Compound & Case & Method & Remark & Result \\
\hline
short-circuited Pt(111)/wurtzite Al₀.₆₇Sc₀.₃₃N(0001)/Pt(111) capacitor & 8 cation planes thick, ordered alloy with zigzag chains of the rarer cation, fcc Pt strained to fit the film, abrupt single-domain model, polarized from bottom to top, with one added H atom in the layer of cation plane 2 from the bottom, one per 55 Å², neutral cell, planes counted from the interface that the polarization points away from & r²SCAN+rVV10 & not checked against measurements & mean Bader charge per cation in cation plane 7 2.23 e; mean Bader charge per cation in cation plane 8 2.18 e \\
shorted PbTiO₃-based FeCAP (P4mm phase, (001) orientation) with Au(001) electrodes & N = 17 cation planes, PbO-terminated, fcc Au with the film's in-plane lattice constant, sharp-interface single-domain model, plane 1 at the interface the polarization vector points away from & r²SCAN+rVV10 & not checked against measurements; the electrode is strained by up to 5.7% & mean Bader charge per cation in cation plane 7 1.43 e; mean Bader charge per cation in cation plane 8 2.31 e; mean Bader charge per cation in cation plane 9 1.43 e; mean Bader charge per cation in cation plane 10 2.32 e; mean Bader charge per cation in cation plane 11 1.43 e; mean Bader charge per cation in cation plane 12 2.32 e \\
short-circuited Mo(110)/wurtzite Zn₀.₆₇Mg₀.₃₃O(0001)/Mo(110) capacitor & 8 cation planes thick, ordered alloy with zigzag chains of the rarer cation, bcc Mo strained to fit the film, single domain, planes counted from the interface that the polarization points away from & r²SCAN+rVV10 & not checked against measurements; the electrode is strained by up to 5.3%; an interface reacted & mean Bader charge per cation in cation plane 7 1.40 e; mean Bader charge per cation in cation plane 8 1.04 e \\
zero-bias MIM junction of FE HfO₂(001) (Pca2_1) with Mo(110) on both sides & 8 cation planes thick, bcc Mo strained to fit the film, abrupt single-domain model, polarization counted from cubic fluorite, with 1 O removed for each outermost cation at its top interface, polarized away from the top interface, planes counted from the interface that the polarization points away from & r²SCAN+rVV10 & not checked against measurements & mean Bader charge per cation in cation plane 7 2.65 e; mean Bader charge per cation in cation plane 8 2.28 e \\
shorted FeCAP made of (001)-oriented Pca21 Hf₀.₅Zr₀.₅O₂ and (100)-oriented, oxygen-terminated RuO₂ electrodes & 8 cation planes thick, ordered alloy, rutile RuO2 strained to fit the film, abrupt single-domain model, polarization counted from cubic fluorite, with 1/2 O removed and 1/2 N added for each outermost cation at its top interface, polarized toward the top interface, planes counted from the interface that the polarization points away from & r²SCAN+rVV10 & not checked against measurements; an electrode reconstructed; the film became distorted at an interface & mean Bader charge per cation in cation plane 7 2.66 e; mean Bader charge per cation in cation plane 8 2.59 e \\
a shorted capacitor of tetragonal (P4mm) BaTiO3 (001) between Ru(0001) electrodes & 11 cation planes thick, ending in TiO2, hcp Ru strained to fit the film, abrupt single-domain model, planes counted from the interface that the polarization points away from & r²SCAN+rVV10 & not checked against measurements & mean Bader charge per cation in cation plane 7 2.29 e; mean Bader charge per cation in cation plane 8 1.56 e; mean Bader charge per cation in cation plane 9 2.28 e; mean Bader charge per cation in cation plane 10 1.56 e; mean Bader charge per cation in cation plane 11 2.06 e \\
a shorted capacitor of wurtzite Al0.67Sc0.33N (0001) between Ir(111) electrodes & 8 cation planes thick, ordered alloy with zigzag chains of the rarer cation, fcc Ir strained to fit the film, abrupt single-domain model, polarized from bottom to top, with one N vacancy in the outermost layer at the bottom interface, one per 55 Å², neutral cell, planes counted from the interface that the polarization points away from & r²SCAN+rVV10 & not checked against measurements & mean Bader charge per cation in cation plane 7 2.22 e; mean Bader charge per cation in cation plane 8 2.17 e \\
shorted capacitor of wurtzite Al0.67Sc0.33N (0001) on Al(111) and under Ru(0001) & 8 cation planes thick, ordered alloy with zigzag chains of the rarer cation, fcc Al and hcp Ru strained to fit the film, abrupt single-domain model, polarized away from the top interface, planes counted from the interface that the polarization points away from & r²SCAN+rVV10 & not checked against measurements & mean Bader charge per cation in cation plane 7 2.23 e; mean Bader charge per cation in cation plane 8 2.06 e \\
shorted FeCAP made of (001)-oriented Pca21 HfO₂ and (111)-oriented, nitrogen-terminated TiN electrodes & film of 8 cation layers, rocksalt TiN strained to the film lattice, monodomain with sharp interfaces, P relative to cubic fluorite, layers numbered from one interface to the other in the direction of P & r²SCAN+rVV10 & not checked against measurements; an electrode reconstructed & mean Bader charge per cation in cation plane 7 2.65 e; mean Bader charge per cation in cation plane 8 2.58 e \\
short-circuited Al(111)/wurtzite Al₀.₈₆Sc₀.₁₄N(0001)/Al(111) capacitor & 8 cation layers thick, ordered alloy with zigzag minority-cation chains, fcc Al strained to match the film, abrupt interfaces, single domain, layers numbered from the interface the polarization points away from & r²SCAN+rVV10 & not checked against measurements; an electrode reconstructed & mean Bader charge per cation in cation plane 7 2.32 e; mean Bader charge per cation in cation plane 8 2.09 e \\
zero-bias MIM junction of FE Hf₀.₅Zr₀.₅O₂(001) (Pca2_1) with Mo(110) on both sides & thickness 8 cation planes, ordered alloy, bcc Mo electrodes strained onto the film, abrupt single-domain, P with respect to cubic fluorite, polarized bottom→top, an extra H atom sitting between cation planes 4 and 5 counted from the bottom, one per 79 Å², no net cell charge, planes counted from the interface the polarization points away from & r²SCAN+rVV10 & not checked against measurements & mean Bader charge per cation in cation plane 7 2.66 e; mean Bader charge per cation in cation plane 8 2.24 e \\
wurtzite-type Al₀.₆₇Sc₀.₃₃N(0001) capacitor with Si-terminated CoSi₂(111) electrodes at zero bias & 8 cation planes thick, ordered alloy with zigzag chains of the rarer cation, fluorite-type CoSi2 strained to fit the film, abrupt single-domain model, polarized from bottom to top, with one N vacancy in the outermost layer at the bottom interface, one per 83 Å², neutral cell, planes counted from the interface that the polarization points away from & r²SCAN+rVV10 & not checked against measurements; an electrode reconstructed & mean Bader charge per cation in cation plane 7 2.23 e; mean Bader charge per cation in cation plane 8 2.15 e \\
zero-bias MIM junction of FE Hf₀.₅Zr₀.₅O₂(001) (Pca2_1) with W(110) on both sides & thickness 8 cation planes, ordered alloy, bcc W electrodes strained onto the film, abrupt single-domain, P with respect to cubic fluorite, polarized bottom→top, an extra H atom sitting between cation planes 2 and 3 counted from the bottom, one per 79 Å², no net cell charge, planes counted from the interface the polarization points away from & r²SCAN+rVV10 & not checked against measurements & mean Bader charge per cation in cation plane 7 2.66 e; mean Bader charge per cation in cation plane 8 2.27 e \\
zero-bias MIM junction of FE HfO₂(001) (Pca2_1) with Rh(110) on both sides & 8 cation planes thick, fcc Rh strained to fit the film, abrupt single-domain model, polarization counted from cubic fluorite, polarized from bottom to top, with one O moved from the film's outermost layer into the electrode at the bottom interface, one per 79 Å², neutral cell, planes counted from the interface that the polarization points away from & r²SCAN+rVV10 & not checked against measurements & mean Bader charge per cation in cation plane 7 2.65 e; mean Bader charge per cation in cation plane 8 2.43 e \\
zero-bias MIM junction of FE ZrO₂(001) (Pca2_1) with Mo(110) on both sides & 8 cation planes thick, bcc Mo strained to fit the film, abrupt single-domain model, polarization counted from cubic fluorite, with 1/2 O added and 1/2 H added for each outermost cation at its top interface, polarized toward the top interface, planes counted from the interface that the polarization points away from & r²SCAN+rVV10 & not checked against measurements & mean Bader charge per cation in cation plane 7 2.68 e; mean Bader charge per cation in cation plane 8 2.51 e \\
a shorted capacitor of wurtzite AlN (0001) between CoAl(110) electrodes & 8 cation planes thick, CsCl-type CoAl strained to fit the film, abrupt single-domain model, polarized from bottom to top, with one N vacancy in the outermost layer at the bottom interface, one per 42 Å², neutral cell, planes counted from the interface that the polarization points away from & r²SCAN+rVV10 & not checked against measurements & mean Bader charge per cation in cation plane 7 2.40 e; mean Bader charge per cation in cation plane 8 2.27 e \\
zero-bias MIM junction of FE ZrO₂(001) (Pca2_1) with W(110) on both sides & 8 cation planes thick, bcc W strained to fit the film, abrupt single-domain model, polarization counted from cubic fluorite, with 1/2 N added for each outermost cation at its top interface, polarized away from the top interface, planes counted from the interface that the polarization points away from & r²SCAN+rVV10 & not checked against measurements & mean Bader charge per cation in cation plane 7 2.67 e; mean Bader charge per cation in cation plane 8 2.28 e \\
a shorted capacitor of tetragonal (P4mm) BaTiO3 (001) between Cr(001) electrodes & 17 cation planes thick, ending in BaO, bcc Cr strained to fit the film, started as one domain, polarity named as it started, planes counted from the interface that the polarization points away from & r²SCAN+rVV10 & not checked against measurements; the film split into two opposed domains, so its polarization and field are only means & mean Bader charge per cation in cation plane 7 1.56 e; mean Bader charge per cation in cation plane 8 2.26 e; mean Bader charge per cation in cation plane 9 1.55 e; mean Bader charge per cation in cation plane 10 2.25 e; mean Bader charge per cation in cation plane 11 1.55 e; mean Bader charge per cation in cation plane 12 2.25 e \\